DFT results

* ThTiPt4Al2 (space group R-3m): r2SCAN bulk resistivity times mean free path along the axis where the product is largest 71.9 ×10⁻¹⁶ Ω m²
* BaAgAmSe3 (space group Cmcm, No. 63): r²SCAN+rVV10 bulk resistivity times mean free path along the axis where the product is largest 161 ×10⁻¹⁶ Ω m², current spin polarisation P 100 %
* TiFeCo2 (space group P4/mmm, No. 123): r2SCAN bulk resistivity times mean free path along the axis where the product is largest 16.5 ×10⁻¹⁶ Ω m², current spin polarisation P 55 %
* Cu2SiSe3 (space group Imm2, No. 44): r2SCAN bulk resistivity times mean free path along the axis where the product is largest 899 ×10⁻¹⁶ Ω m²
* La3Mg2In3 (space group Immm, No. 71): r2SCAN bulk resistivity times mean free path along the axis where the product is largest 50.1 ×10⁻¹⁶ Ω m²
* LaBi2Sb (space group P4/mmm, No. 123): r²SCAN+rVV10 bulk resistivity times mean free path along the axis where the product is largest 11.2 ×10⁻¹⁶ Ω m²
* Ba4AgGe3 (space group Pmm2): r2SCAN bulk resistivity times mean free path along the axis where the product is largest 308 ×10⁻¹⁶ Ω m², current spin polarisation P -40 %
* Y2WCrSi2C (space group Cm, No. 8): r2SCAN bulk resistivity times mean free path along the axis where the product is largest 47.8 ×10⁻¹⁶ Ω m², current spin polarisation P -24 %